Simulation summary

1. orthorhombic Lu(SH)S in Cmc2_1, orthorhombic: vdW-DF3-opt2 formation enthalpy -1.35 eV/atom
2. In3VO7 in Cmcm: r2SCAN+U net magnetic moment μ 0.00 μB/atom
3. Hf24CrSi15 in Imm2, (110) surface: r²SCAN E_surf 2.19 J m⁻²
4. tetragonal BiSc2O2 in I4/mmm, tetragonal: r2SCAN+rVV10 G 38 GPa, elastic modulus (E) 101 GPa
5. LaAl5 in P6/mmm, no spin: r²SCAN average volume per atom 20.0 Å³/atom
6. trigonal BaGe4O9 in P321, trigonal, Al-for-Ge substitution (AlGe): the study of a defect (r2SCAN, against HSE06's band edges, with one trapped carrier's self-interaction removed) defect formation energy E_f (EF at midgap, most favorable chemical potentials) 0.59 eV
7. monoclinic ZnGeSbAs in Cc, monoclinic: HSE computed minimum direct band gap 0.77 eV
8. rhombohedral Ba4CoO6 in R-3c, rhombohedral: r2SCAN+rVV10 density 6.45 g cm⁻³, atomisation energy per atom 5.24 eV/atom
9. hexagonal ThCd3 (11-20) in P6_3/mmc, hexagonal: r²SCAN vacuum work function 3.97 eV
10. monoclinic YbV4O8 in P2_1/c, monoclinic: HSE computed minimum direct band gap 0.85 eV
11. cubic Sc4C3 (100) in I-43d, cubic: r2SCAN+rVV10 EA (semi-local DFT) 2.53 eV, depth of the valence band maximum below the vacuum level in semilocal DFT 3.06 eV
12. cubic Ca2Sn: HSE computed Eg 1.05 eV; vs measured: Ca2Sn (Pnma): band gap 0.9 eV (298 K, from conductivity slope or optical absorption edge, not stated which)
13. cubic Cs2KSbBr6 (210) in Fm-3m, cubic: r2SCAN+rVV10 (remark: perhaps lowered by a distortion) E_surf 0.22 J m⁻²
14. monoclinic Lu7YTa8O32 in C2, monoclinic: r2SCANh net magnetic moment μ 0.00 μB/atom
15. La9InTe14 in P1: r2SCAN+rVV10 net magnetic moment μ 0.00 μB/atom
16. trigonal Ta2CTe2 in P-3m1, trigonal: DFT-LDA formation enthalpy -0.54 eV/atom
17. Li24Nb7TcO32 in Cm: r²SCAN G 64 GPa, elastic modulus (E) 160 GPa
18. BaMg9Ag2 in I41/amd, (310) surface: r²SCAN E_surf 0.80 J m⁻²
19. monoclinic In2ZrSe3 (101) in P2_1/m, monoclinic: r2SCAN+rVV10 E_surf 0.34 J m⁻²
20. cubic CuRh2Te4 in Fd-3m, cubic: r²SCAN G 25 GPa, elastic modulus (E) 69 GPa
21. monoclinic InAl2Sb3 in Cc, monoclinic: r2SCAN+rVV10 density 4.80 g cm⁻³, energy relative to competing phases 1 meV per atom, atomisation energy per atom 3.31 eV/atom
22. Tl3ZnCl5 in I4/mcm: the Bethe-Salpeter equation (on r2SCAN's bands) Eb^BSE (lowest singlet exciton) 0.458 eV, first bright exciton energy above S1 0.000 meV, E(first non-dark singlet) − E(S1) 0.000 meV, first bright exciton's total oscillator strength 0.87 per nm³, oscillator strength of the first bright exciton along its strongest polarization direction 1.3 per nm³
23. orthorhombic Ce2Te3 (100) in Pnma, orthorhombic: r²SCAN E_surf 0.46 J m⁻²
24. orthorhombic Sc4Bi3Te in Cmmm, orthorhombic: GGA-PBEsol average volume per atom 25.8 Å³/atom
25. orthorhombic CaIrCu in Imma, orthorhombic: r²SCAN mean formation energy of a set of vacancies 1.28 eV
26. wolframite-type ScTaO4 in P2/c, monoclinic: r²SCAN effective static dielectric constant seen by a point charge 22.0
27. trigonal CsK2Sc(PO4)2 in P-3m1, trigonal: DD-r2SCANH with spin-orbit coupling excess of the smallest direct bandgap over the fundamental bandgap at the DD-r2SCANH level 0.17 eV
28. rhombohedral Ca2PF in R-3m, rhombohedral: r²SCAN average volume per atom 20.8 Å³/atom
29. rhombohedral Fe3Al13 in R3c, rhombohedral: r²SCAN formation enthalpy -0.16 eV/atom
30. orthorhombic CaBi2Ta2O9 in Cmc2_1, orthorhombic: r2SCAN+rVV10 formation enthalpy -2.67 eV/atom
31. Li2HgSiTe4 in I-42m: HSE06+D3 average volume per atom 28.2 Å³/atom
32. monoclinic PbCu2HgTeS3 in Cm, monoclinic: r²SCAN net magnetic moment μ 0.00 μB/atom